orthorhombic perovskite monostrontium ruthenate (100), 11.0 Å film
functional: GGA-PBEsol
E_surf: 1.28 J/m^2

orthorhombic zirconium orthogermanate (ZrGeO4) (Cmmm, No. 65), (010) slab, 16.7 Å film
functional: rigid-ion Morse (force field)
E_surf: 2.16 J/m^2